DFT results

clean W(110), reaction C7H5O* + H2O → benzaldehyde + OH* at a full inhibitor layer of benzaldehyde (bound by benzaldehyde → C7H5O* + ½ H2; 2.0 per nm²), simulation cell cross-section 1.48 nm² by optB88-vdW//r2SCAN+rVV10 (remark: r2SCAN+rVV10 missed its lab check on layers' densities and losses) → transition-state energy (relative to the separated reactants) 0.06 eV, reaction energy (from the separated reactants to the adsorbed products) -1.24 eV, reaction energy (from the separated reactants to the separated products) 2.79 eV, reaction energy (from the separated reactants to the separated products, with the surface annealed) 2.49 eV, desorption energy of the gaseous product 4.03 eV
bare Cu(111), reaction [C4H9S]* + HfCp(NMe2)3 → NMe2* + [C4H9S]Hf(C5H5)(NMe2)2* (HfCp(NMe2)3 = (cyclopentadienyl)tris(dimethylamido)hafnium) at a full inhibitor layer of diethyl sulfide (bound by Et2S → C4H9S* + ½ H2; 2.7 per nm²), 1.48 nm² cell by r2SCAN+rVV10 (remark: not checked against measurements; an unconfirmed saddle) → transition-state energy (relative to the separated reactants) 1.38 eV, activation barrier (from the adsorbed state) 2.12 eV
a-SiO₂ slab with 4.1 surface OH per nm², reaction O-[C4H12NSi]* + HfCp(NMe2)3 → O-Hf(C5H5)(NMe2)2* + [C4H12NSi]NMe2 (HfCp(NMe2)3 = (cyclopentadienyl)tris(dimethylamido)hafnium) at a full inhibitor layer of bis(dimethylamino)dimethylsilane (bound by SiMe2(NMe2)2 + H* → SiC4H12N* + C2H7N; 2.1 per nm²), less one molecule per cell,, simulation cell cross-section 1.45 nm² by r2SCAN+rVV10 (remark: not checked against measurements; one patch of a glass that a learned potential made; the reference layer relaxed to a lower form; the slab has a lower form) → transition-state energy (relative to the separated reactants) 1.24 eV, activation barrier (from the adsorbed state) 2.11 eV, reaction energy (from the separated reactants to the adsorbed products) -0.22 eV, reaction energy (from the separated reactants to the separated products) -0.46 eV
clean Mo(110), reaction MoO2Cl2 → MoO2Cl2* (between the inhibitors) at a full inhibitor layer of hexafluoroacetylacetone (enol) (bound by Hhfac → C5HO2F6* + ½ H2; 2.6 per nm²), simulation cell cross-section 1.54 nm² by rev-vdW-DF2//r2SCAN+rVV10 (remark: not checked against measurements; the inhibitors move aside, over an unknown barrier; the top may be a constrained point on the way into the layer) → transition-state energy (relative to the separated reactants) 0.92 eV, activation barrier (from the adsorbed state) 1.22 eV
clean TiN(100) surface, reaction [C5H7O2]* + Mo(NMe2)4 → NMe2* + [C5H7O2]Mo(NMe2)3* (Mo(NMe2)4 = tetrakis(dimethylamido)molybdenum) at a full inhibitor layer of acetylacetone (enol) (bound by Hacac → C5H7O2* + ½ H2; 3.4 per nm²), less one molecule per cell,, simulation cell cross-section 1.78 nm² by r2SCAN+rVV10 (remark: not checked against measurements; an unconfirmed saddle; other bonds change too) → transition-state energy (relative to the separated reactants) 1.57 eV, activation barrier (from the adsorbed state) 2.27 eV
bare Ru(0001), reaction HfCp(NMe2)3 → C11H22HfN3* + H* (by C-H scission; HfCp(NMe2)3 = (cyclopentadienyl)tris(dimethylamido)hafnium) at a full inhibitor layer of HCOOH (bound by HCOOH → CHO2* + ½ H2; 7.6 per nm²), less one molecule per cell,, 1.57 nm² cell by optB88-vdW//r2SCAN+rVV10 (remark: not checked against measurements; an unconfirmed saddle; the inhibitors move aside, over an unknown barrier) → transition-state energy (relative to the separated reactants) -0.14 eV, activation barrier (from the adsorbed state) 1.06 eV, shift of the transition-state energy by the inhibitor (inhibited less uninhibited surface, each at its best site) 2.04 eV
a-Al₂O₃ slab with 7.2 surface OH per nm², reaction [C5HF6O2]* + Mo(CO)6 → [C5HF6O2]Mo(CO)5* + CO at a full inhibitor layer of hexafluoroacetylacetone (enol) (bound by Hhfac + OH* → C5HO2F6* + H2O; 2.7 per nm²), simulation cell cross-section 1.11 nm² by rev-vdW-DF2//r2SCAN+rVV10 (remark: not checked against measurements; from a constrained structure, not a true saddle; one patch of a glass that a learned potential made; the slab has a lower form) → transition-state energy (relative to the separated reactants) 1.47 eV, activation barrier (from the adsorbed state) 1.88 eV
a-Si₃N₄ surface bearing 4.3 NH₂ groups and 4.3 NH groups per nm², reaction [C6H4S]H* + RuO4 → [C6H4S]ORuO2(OH)* at a full inhibitor layer of benzenethiol (bound by PhSH + NH2* → C6H5S* + NH3; 3.4 per nm²), less one molecule per cell,, simulation cell cross-section 1.16 nm² by optB88-vdW//r2SCAN+rVV10 (remark: not checked against measurements; from a constrained structure, not a true saddle; its edge-sharing tetrahedra may be unusually reactive; one patch of a glass that a learned potential made; the slab has a lower form; the true top may be higher) → transition-state energy (relative to the separated reactants) 0.19 eV, activation barrier (from the adsorbed state) 0.78 eV
a-HfO₂ slab with 6.7 surface OH per nm², reaction MoCl5 → MoCl4* + Cl* at a full inhibitor layer of ethanol (bound by EtOH + OH* → C2H5O* + H2O; 5.9 per nm²), simulation cell cross-section 1.19 nm² by optB88-vdW//r2SCAN+rVV10 (remark: not checked against measurements; from a constrained structure, not a true saddle; one patch of a glass that a learned potential made) → transition-state energy (relative to the separated reactants) 0.66 eV, activation barrier (from the adsorbed state) 1.57 eV, shift of the transition-state energy by the inhibitor (inhibited less uninhibited surface, each at its best site) 3.02 eV
hydrogenated amorphous silicon carbide (SiC:H) with 42% H (modelled as Si40C44H60), reaction Si-C + NH3 → Si-NH2 + H-C of one molecule with one Si-C bond, at one 1.91 Å bond picked for a low transition state and for a low product, with the attacked Si bonded to 1 H and 3 C, and the leaving C to 1 H and 3 Si at angles of 101°, 103° and 131° to the bond by rev-vdW-DF2 on r2SCAN+rVV10 geometries (remark: barely checked against measurements; the glass is a bond-switching model; probably about 0.2 eV too low, to judge by coupled cluster on molecules) → transition-state energy (relative to the free gas and the empty glass) 1.05 eV, activation barrier (from the molecule's lowest state beside the bond) 0.90 eV